Calculated properties

## trigonal Al₂SnCuS₅ (P3m1, No. 156), P = 8 GPa
rev-vdW-DF2 results
average volume per atom: 17 Å³/atom

## monoclinic Pd₄ZrCaP₄ (C2/m, No. 12)
DFT (PBE) results
DOS near E_F (about ±0.2 eV): 0.345 states/eV per atom

## monoclinic Fe₂GeS₂Se (Pc, No. 7), [001] axis strained by -2.4%, remaining dimensions unchanged
AM05 results
electron effective mass: 1.02 mₑ

## WMoSe2S2 (P3m1)
PBE+D3(BJ) results
heat of formation: -0.8 eV/atom

## orthorhombic ordered Ge₀.₂₅Si₀.₇₅ (Fmm2, No. 42), (100) biaxial strain, ε = +1%
GFN1-xTB (tight binding) results
E_strain: 1.949 meV atom⁻¹
average of the two in-plane principal stresses (tension taken as positive): 1.320 GPa

## tetragonal MoRe₂O₉ (P4/mmm, No. 123), +2.4% biaxial strain parallel to (001), zero out-of-plane strain
PET-MAD-S 1.6 (machine-learned potential) results
E_strain: 28.95 meV atom⁻¹
average of the two in-plane principal stresses (tension taken as positive): 13.68 GPa

## trigonal NbVCN (P3m1, No. 156), (0001) biaxial strain, ε = -3%
r2SCAN meta-GGA results
average volume per atom: 9 Å³/atom

## trigonal NbZrHfN₃ (P3m1, No. 156)
DFT (PBE) results
lattice parameter a: 3.203 Å
unit cell dimension c: 7.801 Å
crystal density: 9.697 g/cm³
average distance from each atom to its closest neighbor: 2.241 Å

## cubic PdCo (Pm3̄m, No. 221)
RPBE results
DOS near E_F (about ±0.2 eV): 1.587 states/eV per atom
average electron speed at the Fermi level: 2.474 10⁵ m/s
DOS spin polarization near E_F: -88.05 %
largest on-site spin moment: 2.011 μ_B
experiment: PdCo (phase not stated): ordered moment 1.97 μB (for Co, neutron diffraction)

## trigonal ordered MoS₀.₅SeTe₀.₅ (P3m1, No. 156), ordered, space group P3m1, 4% unlike pairs
rev-vdW-DF2 results
crystal density: 6.704 g/cm³
average distance from each atom to its closest neighbor: 2.535 Å
lattice parameter a: 3.327 Å
unit cell dimension c: 26.32 Å

## hexagonal boron nitride, P = 1 GPa
rev-vdW-DF2 results
lattice parameter a: 2.508 Å
unit cell dimension c: 6.390 Å
crystal density: 2.369 g/cm³
average distance from each atom to its closest neighbor: 1.448 Å
minimum distance from N to its nearest neighbors: 1.448 Å
maximum distance from N to its first-shell neighbors: 1.448 Å
experiment: BN (hexagonal (layered), P63/mmc) at ambient pressure: a = 2.504, c = 6.661 Å; BN (layered, graphite-like, P63/mmc) at ambient pressure: density 2.25 g/cm³

## rhombohedral HgPbTe₂ (R3m, No. 160), (0001) biaxial strain, ε = +2.4%
r2SCAN+D3(BJ) results
average volume per atom: 39 Å³/atom

## ScSbO4 (I41/amd), on the lattice of ScPO4
DFT (PBEsol) results
average distance from each atom to its closest neighbor: 1.816 Å
⟨d⟩ from the Sb site to its 4 NNs: 1.789 Å

## Gd6Tl23B (Fm-3m)
PBE+U results
magnetic moment per atom: 1.5 μ_B/atom

## trigonal ordered W₀.₅Mo₀.₅S₀.₅Se₁.₅ (P3m1, No. 156), uniaxial strain ε = +2% along [112̄0]
PBE+D3(BJ) results
remark: doubtful
electron effective mass: 0.73 mₑ

## rhombohedral ordered Ga₀.₂Al₀.₈Sb (R3m, No. 160), (0001) biaxial strain, ε = +1.5%
PET-OMAD-S (machine-learned potential) results
E_strain: 4.476 meV atom⁻¹
average of the two in-plane principal stresses (tension taken as positive): 1.632 GPa

## 2H-tungsten(IV) selenide (P6₃/mmc, No. 194), uniaxial strain ε = +1% along [112̄0]
GW (G0W0@PBE) results
calculated energy band gap: 1.1 eV
experiment: unstrained WSe2 (2H, P63/mmc): band gap 1.2 eV (bulk, indirect)

## monoclinic PtHfS₄ (P2/m, No. 10), (100) biaxial strain, ε = -3.6%
DFT (PBE) results
directional harmonic mean hole mass ⟨1/m_h*⟩⁻¹: 0.595 mₑ

## trigonal Al₂GaP₃ (P3m1, No. 156)
PET-OMat-S (machine-learned potential) results
bulk modulus: 80 GPa

## GaTe, sheet, +6% uniaxial strain in its plane, at right angles to a shortest lattice vector, other dimensions held
r2SCAN meta-GGA results
ionization energy: 5.4 eV

## tetragonal HfAl₂SrO₆ (I4̄2m, No. 121)
SevenNet-l3i5 (machine-learned potential) results
remark: without LO-TO splitting
ω_max(Γ): 729 1/cm

## hcp magnesium metal, hexagonal close-packed starting structure
DFT (PBEsol) results
remark: doubtful
average electron speed at the Fermi level: 9.198 10⁵ m/s

## monoclinic ordered TaMoSe₀.₅Te₃.₅ (Pm, No. 6)
MACE-MPA-0 (machine-learned potential) results
remark: doubtful: it includes the strain energy of another functional's geometry
heat of formation: -0.4 eV/atom

## tetragonal B₂PN (P4̄m2, No. 115)
r2SCAN meta-GGA results
heat of formation: -0.3 eV/atom